Calculated properties

decomposition of SiH2I2* to SiHI2* + H* over silicon-terminated NbSi2(10-12) with preadsorbed chlorine (9.1 atoms/nm²), periodic surface cell of 1.53 square nanometres by r2SCAN+rVV10//rev-vdW-DF2 (remark: the same calculation in rev-vdW-DF2 missed its lab check on clean surfaces' barriers; the layer has a lower arrangement that the search missed; the surface itself rearranges; counts from the reactant's rearranged layer; the top may be too high, as its layer is in a higher form than the reactant's; the search may have missed a lower arrangement of the layer; may include a further rebuilding of the surface) => TS energy vs. gas-phase reactant 1.69 eV
alpha-quartz SiO2 (P3221), S on O's site next to interstitial O, charge +1, spin 1/2, about C1 symmetry, nucleus: O with 2 Si at 1.61 to 1.62 Å, 2.98 Å from the atom with the most spin by r2SCAN on HSE06 geometries => nuclear quadrupole coupling constant of ¹⁷O -5.06 MHz, net spin within the atom's Voronoi cell 0.022 electrons
Si-H bond cleavage in SiH-H on the edge of a 10-atom silicon cage cluster, H-capped as on a (100) surface, by aqueous NH2O⁻, associative attack at 1 molar etchant, with 3 more water molecules included explicitly by ωB97M-V/C-PCM//B3LYP-D4 (remark: this method missed its lab check) => maximum Gibbs energy rise from the reactants or any minimum to a later transition state at 25 °C 68.7 kJ mol⁻¹, log10 of the per-bond transition state theory rate in s⁻¹ at 25 °C in 1 M etchant 0.8
2H-stacked MoTe2 (P63/mmc) in which germanium substitutes for 2.08% of the tellurium atoms (impurity density 5.4×10²⁰ cm⁻³), layered bulk, periodic dopants (q = 0), undoped r2SCAN+rVV10 cell, w/o SOC by r2SCAN on r2SCAN+rVV10 geometries (remark: not checked against measurements) => doping-induced energy shift of the bottom level of the split CB edge manifold -0.015 eV, spectral weight of the lowest level of the split conduction band edge 76 %, conduction band edge shift ΔE_c on doping (second-lowest split level) 0.052 eV, unfolded spectral weight of the second-lowest component of the split conduction band minimum 13 %
the reaction SiH3N(CH3)2* → N(CH3)2* + SiH3* on Si-terminated Mo3Si(110) precovered with 7.4 Br per nm², 1.35 nm² cell by rev-vdW-DF2 => stretched N-Si bond length in the TS geometry (bond breaking) 2.50 angstrom, absolute value of the transition-state imaginary frequency, frozen slab 16 cm-1, net adsorbate charge at the transition state from Bader analysis -0.67 e, ZPE correction to the forward barrier 0.04 eV
reaction AlH(acac)* → AlH* + acac* on Al-terminated Ni2Al3(10-11), acac: acetylacetonate by RPBE//rev-vdW-DF2 (remark: this method puts whole depositions too far uphill) => ΔE of reaction with adsorbates at infinite separation 0.14 eV
AlN, layered hexagonal, buckling suppressed by constraint, cation-site dopants Ca (16.7%) and Ti (16.7%), film constrained in plane to the (0001) net of the wurtzite phase, equibiaxial strain +3%, alloy modeled by one Al32Ca8Ti8N48 SQS by HSE06 on r2SCAN+rVV10 geometries (remark: not checked against measurements) => valence band offset (this phase's VBM minus the wurtzite film's, aligned on the anions) 0.44 eV, conduction-band minimum (CBM) position vs. that of the WZ film, with energies lined up at the anions -0.57 eV
S solute diffusion along the fcc-Ir Σ7 (321)/[-111] symmetric tilt GB by DFT (PBEsol) (remark: the same calculation in r2SCAN missed its lab check) => segregation energy referenced to the solute's lowest-energy site in bulk Ir (negative values favor segregation) -2.03 eV
moly disilicide (I4/mmm, no. 139), random distribution of Mo on the Si sublattice, defect site fraction 5.8/100 overall, 9% on Si sites, spin-polarized with FM initial guess by DFT (PBEsol) (remark: relaxed without spin) => typical nearest-neighbour Mo–Mo separation 2.75 angstrom, typical distance d(Mo–Si) to the closest Si atom 2.57 angstrom, typical nearest-neighbour Si–Si separation 2.60 angstrom
gaseous SeH(OEt), name: ethoxohydridoselenium by G0W0@ωB97X-D3(BJ)//ωB97X-D3(BJ) (remark: not checked against measurements) => E_B of occupied level 9 (numbered from the HOMO, degenerate levels grouped) 20.4 eV, E_B of occupied level 10 (numbered from the HOMO, degenerate levels grouped) 22.2 eV, E_B of occupied level 11 (numbered from the HOMO, degenerate levels grouped) 24.5 eV, E_B of occupied level 12 (numbered from the HOMO, degenerate levels grouped) 31.3 eV
amorphous InGaZnO_x (In/Ga/Zn molar ratio 3/1/2), O atom (bonded to 1 Ga and 3 Zn; 2.94 Å from the defect) at an O vacancy with one H 3.6 Å away (charge -1; as H on metal; the missing O was bonded to 3 In and 1 Ga; the metals nearest to the vacant site are Zn at 1.5 Å, Ga at 1.6 Å, In at 2.5 Å, Zn at 2.8 Å and Zn at 3.5 Å) by HSE06 on r2SCAN geometries (remark: such values missed their lab check; a learned potential made the glass; it may ionize in a larger cell; metals trap two of the electrons, and in HSE06 such forms are almost never as stable as charge +1) => ¹⁷O QCC (C_Q) -4.01 MHz
amorphous Ga-Zn mixed oxide with a molar Ga-to-Zn ratio of 1:2, Zn atom (bonded to 4 O; 3.13 Å from the defect) at an O vacancy holding one H (charge -1; as H on metal; the missing O was bonded to 1 Ga and 3 Zn; nearest metals Ga at 1.8 Å, Zn at 2.1 Å, Zn at 2.2 Å, Zn at 2.8 Å and Zn at 3.2 Å) by HSE06 on r2SCAN geometries (remark: such values missed their lab check; a learned potential made the glass; metals trap two of the electrons, and in HSE06 such forms are almost never as stable as charge +1; the sign means little, as η is near 1) => ⁶⁷Zn quadrupole coupling constant (C_Q) -19.0 MHz
InGaZnO4 (amorphous, OH coverage 6.9 nm⁻²), reaction O-H* + Zr(NEtMe)4 → O-Zr(NEtMe)3* + HNEtMe (first ligand exchange), computational cell spanning 1.16 nm^2 by r2SCAN+rVV10 (remark: one patch of a glass that a learned potential made; the path is probably at a poor site) => E_HOMO (slab, vs. vacuum, after reaction, any gas product removed) -4.50 eV, slab ε_LUMO referenced to the vacuum level (after the step, any evolved gas removed) -3.98 eV, μ_after − μ_before for the surface in this step (per cell, outward component, without any gaseous product) 0.00 e Å
(111) surface of aluminum, initially bare, with 1.2 oxygen atoms added per square nanometer, recoil ejection of Al from the surface, outward kick perpendicular to the surface on the Al atom (9 Al-Al plus 1 Al-O surface bonds, 0.76 Å below the top atom), 0.83 nm² supercell at 0 K, one trajectory after 5.224 eV recoil by r2SCAN molecular dynamics => Al kinetic energy perpendicular to the surface at 75.3 fs 1.22 eV, Al kinetic energy perpendicular to the surface at 93.3 fs 0.74 eV, Al kinetic energy perpendicular to the surface at 120.3 fs 0.43 eV, Al kinetic energy perpendicular to the surface at 150.3 fs 0.29 eV
Ru-Al compound Ru2Al3 (I4/mmm, no. 139), K_Al, most stable of the symmetry-inequivalent sites, chemical-potential limits from the pure elements or the onset of spontaneous vacancies, other compounds neglected by optB86b-vdW on r2SCAN geometries (remark: not checked against measurements) => K impurity formation energy in the Ru-rich limit, referenced to bulk K 5.09 eV, K impurity formation energy in the Al-rich limit, referenced to bulk K 6.21 eV
CH3NH2* → CH3NH* + H* on Al/Cu-terminated θ-CuAl2(101) by rev-vdW-DF2 => stretched N-H bond length in the TS geometry (bond breaking) 1.65 angstrom, absolute value of the transition-state imaginary frequency, frozen slab 855 cm-1, net adsorbate charge at the transition state from Bader analysis -0.70 e, ZPE correction to the forward barrier -0.25 eV